First-principles data

tetragonal ordered In$_{0.8}$Ga$_{0.2}$P (I$\bar{4}$, No. 82) | ensemble Monte Carlo (on r2SCAN's valleys corrected by HSE06) | drop in electron drift velocity from its peak to its value at twice the peak field: 35 % | maximum electron drift velocity: 2.38 10⁷ cm/s | E-field to attain 90% of max. electron velocity: 9.0 kV/cm | MC-simulated electron mobility μ$_{n}$ along the applied field: 4300 cm²/Vs | field strength at which the electron drift velocity v$_{d}$ peaks: 12 kV/cm | average carrier energy for electrons under a 100 kV/cm applied field: 0.842 eV
tetragonal ordered Mg$_{0.5}$Zn$_{0.5}$S (P$\bar{4}$m2, No. 115) | ensemble Monte Carlo (on r2SCAN's valleys corrected by HSE06) | drop in electron drift velocity from its peak to its value at twice the peak field: 24 % | maximum electron drift velocity: 1.82 10⁷ cm/s | E-field to attain 90% of max. electron velocity: 90 kV/cm | MC-simulated electron mobility μ$_{n}$ along the applied field: 330 cm²/Vs | field strength at which the electron drift velocity v$_{d}$ peaks: 120 kV/cm | average carrier energy for electrons under a 100 kV/cm applied field: 0.200 eV
CuAu-ordered InGaP2 (P-4m2) | ensemble Monte Carlo (on r2SCAN's valleys corrected by HSE06) | drop in electron drift velocity from its peak to its value at twice the peak field: 10 % | maximum electron drift velocity: 1.78 10⁷ cm/s | E-field to attain 90% of max. electron velocity: 8.8 kV/cm | MC-simulated electron mobility μ$_{n}$ along the applied field: 3400 cm²/Vs | average carrier energy for electrons under a 100 kV/cm applied field: 0.578 eV | electron ⟨v⟩ over the first 50 nm travelled at F = 100 kV/cm: 3.56 10⁷ cm/s
AgHgZnInSeS3 (P1) | ensemble Monte Carlo (on r2SCAN's valleys corrected by HSE06) | drop in electron drift velocity from its peak to its value at twice the peak field: 30 % | maximum electron drift velocity: 1.88 10⁷ cm/s | E-field to attain 90% of max. electron velocity: 25 kV/cm | MC-simulated electron mobility μ$_{n}$ along the applied field: 800 cm²/Vs | field strength at which the electron drift velocity v$_{d}$ peaks: 34 kV/cm | average carrier energy for electrons under a 100 kV/cm applied field: 1.030 eV
monoclinic Cd$_{2}$Si$_{3}$Se$_{7}$S (Cm, No. 8) | ensemble Monte Carlo (on r2SCAN's valleys corrected by HSE06) | drop in electron drift velocity from its peak to its value at twice the peak field: 15 % | maximum electron drift velocity: 0.72 10⁷ cm/s | E-field to attain 90% of max. electron velocity: 130 kV/cm | MC-simulated electron mobility μ$_{n}$ along the applied field: 81 cm²/Vs | average carrier energy for electrons under a 100 kV/cm applied field: 0.071 eV | electron ⟨v⟩ over the first 50 nm travelled at F = 100 kV/cm: 0.56 10⁷ cm/s
triclinic Li$_{2}$Cd$_{3}$GeTe$_{3}$Se$_{2}$S (P1, No. 1) | ensemble Monte Carlo (on r2SCAN's valleys corrected by HSE06) | drop in electron drift velocity from its peak to its value at twice the peak field: 14 % | maximum electron drift velocity: 0.97 10⁷ cm/s | E-field to attain 90% of max. electron velocity: 73 kV/cm | MC-simulated electron mobility μ$_{n}$ along the applied field: 170 cm²/Vs | average carrier energy for electrons under a 100 kV/cm applied field: 0.165 eV | electron ⟨v⟩ over the first 50 nm travelled at F = 100 kV/cm: 1.03 10⁷ cm/s
monoclinic Cu$_{2}$B$_{2}$Se$_{3}$S (C2, No. 5) | ensemble Monte Carlo (on r2SCAN's valleys corrected by HSE06) | drop in electron drift velocity from its peak to its value at twice the peak field: 8 % | maximum electron drift velocity: 1.24 10⁷ cm/s | E-field to attain 90% of max. electron velocity: 28 kV/cm | MC-simulated electron mobility μ$_{n}$ along the applied field: 860 cm²/Vs | average carrier energy for electrons under a 100 kV/cm applied field: 0.257 eV | electron ⟨v⟩ over the first 50 nm travelled at F = 100 kV/cm: 1.56 10⁷ cm/s
hexagonal LiBeP (P6$_{3}$mc, No. 186) | ensemble Monte Carlo (on r2SCAN's valleys corrected by HSE06) | drop in electron drift velocity from its peak to its value at twice the peak field: 11 % | maximum electron drift velocity: 1.43 10⁷ cm/s | E-field to attain 90% of max. electron velocity: 180 kV/cm | MC-simulated electron mobility μ$_{n}$ along the applied field: 300 cm²/Vs | average carrier energy for electrons under a 100 kV/cm applied field: 0.084 eV | electron ⟨v⟩ over the first 50 nm travelled at F = 100 kV/cm: 1.05 10⁷ cm/s
KInP2 (P21) | ensemble Monte Carlo (on r2SCAN's valleys corrected by HSE06) (remark: with couplings borrowed from higher states) | drop in electron drift velocity from its peak to its value at twice the peak field: 12 % | maximum electron drift velocity: 0.69 10⁷ cm/s | E-field to attain 90% of max. electron velocity: 100 kV/cm | MC-simulated electron mobility μ$_{n}$ along the applied field: 93 cm²/Vs | average carrier energy for electrons under a 100 kV/cm applied field: 0.086 eV | electron ⟨v⟩ over the first 50 nm travelled at F = 100 kV/cm: 0.61 10⁷ cm/s
tetragonal Mg$_{2}$CdZnSe$_{4}$ (I$\bar{4}$2m, No. 121) | ensemble Monte Carlo (on r2SCAN's valleys corrected by HSE06) | drop in electron drift velocity from its peak to its value at twice the peak field: 29 % | maximum electron drift velocity: 1.82 10⁷ cm/s | E-field to attain 90% of max. electron velocity: 41 kV/cm | MC-simulated electron mobility μ$_{n}$ along the applied field: 480 cm²/Vs | field strength at which the electron drift velocity v$_{d}$ peaks: 54 kV/cm | average carrier energy for electrons under a 100 kV/cm applied field: 0.900 eV
tetragonal SiS2 (I-42d) | ensemble Monte Carlo (on r2SCAN's valleys corrected by HSE06) | drop in electron drift velocity from its peak to its value at twice the peak field: 16 % | maximum electron drift velocity: 1.27 10⁷ cm/s | E-field to attain 90% of max. electron velocity: 110 kV/cm | MC-simulated electron mobility μ$_{n}$ along the applied field: 210 cm²/Vs | average carrier energy for electrons under a 100 kV/cm applied field: 0.076 eV | electron ⟨v⟩ over the first 50 nm travelled at F = 100 kV/cm: 1.04 10⁷ cm/s
tetragonal ordered Mg$_{0.5}$Zn$_{0.5}$Te (I$\bar{4}$2d, No. 122) | ensemble Monte Carlo (on r2SCAN's valleys corrected by HSE06) | drop in electron drift velocity from its peak to its value at twice the peak field: 35 % | maximum electron drift velocity: 1.29 10⁷ cm/s | E-field to attain 90% of max. electron velocity: 20 kV/cm | MC-simulated electron mobility μ$_{n}$ along the applied field: 690 cm²/Vs | field strength at which the electron drift velocity v$_{d}$ peaks: 27 kV/cm | average carrier energy for electrons under a 100 kV/cm applied field: 0.519 eV
tetragonal ordered Mg$_{0.5}$Cd$_{0.5}$S (I$\bar{4}$2d, No. 122) | ensemble Monte Carlo (on r2SCAN's valleys corrected by HSE06) | drop in electron drift velocity from its peak to its value at twice the peak field: 34 % | maximum electron drift velocity: 1.82 10⁷ cm/s | E-field to attain 90% of max. electron velocity: 92 kV/cm | MC-simulated electron mobility μ$_{n}$ along the applied field: 280 cm²/Vs | field strength at which the electron drift velocity v$_{d}$ peaks: 120 kV/cm | average carrier energy for electrons under a 100 kV/cm applied field: 0.247 eV
cubic ordered CdTe$_{0.75}$Se$_{0.25}$ (P$\bar{4}$3m, No. 215) | ensemble Monte Carlo (on r2SCAN's valleys corrected by HSE06) | drop in electron drift velocity from its peak to its value at twice the peak field: 26 % | maximum electron drift velocity: 1.54 10⁷ cm/s | E-field to attain 90% of max. electron velocity: 11 kV/cm | MC-simulated electron mobility μ$_{n}$ along the applied field: 1200 cm²/Vs | field strength at which the electron drift velocity v$_{d}$ peaks: 15 kV/cm | average carrier energy for electrons under a 100 kV/cm applied field: 1.378 eV
monoclinic In$_{2}$Ga$_{2}$AsP$_{3}$ (C2, No. 5) | ensemble Monte Carlo (on r2SCAN's valleys corrected by HSE06) | drop in electron drift velocity from its peak to its value at twice the peak field: 32 % | maximum electron drift velocity: 2.17 10⁷ cm/s | E-field to attain 90% of max. electron velocity: 7.0 kV/cm | MC-simulated electron mobility μ$_{n}$ along the applied field: 4700 cm²/Vs | field strength at which the electron drift velocity v$_{d}$ peaks: 9.7 kV/cm | average carrier energy for electrons under a 100 kV/cm applied field: 0.693 eV
monoclinic Cu$_{2}$CdSiSe$_{3}$S (Cm, No. 8) | ensemble Monte Carlo (on r2SCAN's valleys corrected by HSE06) | drop in electron drift velocity from its peak to its value at twice the peak field: 23 % | maximum electron drift velocity: 1.62 10⁷ cm/s | E-field to attain 90% of max. electron velocity: 19 kV/cm | MC-simulated electron mobility μ$_{n}$ along the applied field: 960 cm²/Vs | field strength at which the electron drift velocity v$_{d}$ peaks: 25 kV/cm | average carrier energy for electrons under a 100 kV/cm applied field: 0.721 eV